DFT results

Crystal; Symmetry; Functional; Remark; Net magnetic moment [μB/atom]
tetragonal Cr2ReO6; P42/mnm; r2SCAN+rVV10; -; 0.8
monoclinic TcMnSi2; P21; DFT (PBEsol); the magnetic order is undecided; 0.3
orthorhombic K2CuVS4; Fddd; DFT (PBE); -; 0.0
Tb2NiSb4; P-4m2; DFT (r2SCAN); 4f moments left out; 0.0
Sc2Fe3As; P63/mmc; DFT (r2SCAN); the magnetic order is undecided; 0.0
rhombohedral molybdenum triiodide; R-3; r2SCAN+U+rVV10; -; 0.8
orthorhombic sodium peroxide; Cmce; DFT (PBE); -; 0.0
rhombohedral selenium monobromide; R-3; r2SCAN+D4; -; 0.0
tetragonal RhPdBi4; P4/mmm; DFT (r2SCAN); -; 0.0
cubic zinc thioaluminate; Fd-3m; HSE06+D3; -; 0.0
tetragonal LiIn2PS2; I-4m2; r2SCAN+rVV10; -; 0.0
monoclinic GdBiNb2O8; C2; DFT (r2SCAN); the magnetic order is undecided; 0.6
trigonal RbB2O3F; P-3; DFT (r2SCAN); -; 0.0
CsAuF4; Immm; DFT (r2SCAN); -; 0.0
triclinic CuIrF6; P-1; DFT (r2SCAN); -; 0.2
tetragonal Be2PdS3; P-4m2; DFT (r2SCAN); -; 0.0